clean monoclinic ZrO₂(1̄11) surface, Cl atom (in Cl2Hf; bonded to Hf, and to Zr of the surface) of the adsorbed product of the step HfCl3* → HfCl2* + Cl* (earlier: HfCl4 dissociates at its bond to Cl), surface concentration Γ = 0.75 nm⁻² by r²SCAN+rVV10 (remark: the product may have lower forms) → chlorine–hafnium bond length 2.53 Å, adsorbate–surface Cl–Zr bond length 2.80 Å, height above the topmost non-hydrogen atom of the adsorbate-free surface 1.4 Å
half-monolayer (2×1) phase of O in triply coordinated sites on Mo(110), Cl atom (in Cl3Hf; bonded to Hf, and to Mo of the surface) of the adsorbed product of the step HfCl4 → HfCl3* + Cl*, surface concentration Γ = 0.89 nm⁻² by r²SCAN+rVV10 (remark: the product may have lower forms) → chlorine–hafnium bond length 2.45 Å, adsorbate–surface Cl–Mo bond length 2.59 Å, height above the topmost non-hydrogen atom of the adsorbate-free surface 1.4 Å
adsorbate-free β-Si₃N₄(101̄0), Cl atom (in Cl2Hf; bonded to Hf) of reacted HfCl4 (split into Cl2Hf (on N and Si) and 2 × Cl (on Si)), surface concentration Γ = 0.76 nm⁻² by r²SCAN+rVV10 (remark: other products may be lower) → chlorine–hafnium bond length 2.32 Å, height above the topmost non-hydrogen atom of the adsorbate-free surface 3.3 Å
α-cristobalite SiO₂(101) at a surface fluorine coverage of 4.9 nm⁻², Cl atom (bonded to Hf; one of 4 alike) of intact adsorbed HfCl4, surface concentration Γ = 0.61 nm⁻² by r²SCAN+rVV10 → chlorine–hafnium bond length 2.29 Å, height above the topmost non-hydrogen atom of the adsorbate-free surface 4.2 Å
bare α-Al2O3(0001), Cl atom (in Cl2Hf; bonded to Hf, and to Al of the surface; one of 2 alike) of the adsorbed product of the step HfCl3* → HfCl2* + Cl* (earlier: HfCl4 dissociates at its bond to Cl), coverage 0.73 per nm² by r²SCAN+rVV10 (remark: the product may have lower forms) → chlorine–hafnium bond length 2.52 Å, adsorbate–surface Cl–Al bond length 2.27 Å, height above the topmost non-hydrogen atom of the adsorbate-free surface 2.5 Å
AlN(0001) with three NH₂ and one NH₃ per four outermost Al atoms, one on each, Cl atom (bonded to Hf; accepting an H bond from N; one of 4 alike) of intact adsorbed HfCl4, surface concentration Γ = 1.00 nm⁻² by r²SCAN+rVV10 (remark: the slab has an unscreened polarization field) → chlorine–hafnium bond length 2.51 Å, H···A contact length of the accepted hydrogen bond (D = N) 2.38 Å, height above the topmost non-hydrogen atom of the adsorbate-free surface 2.6 Å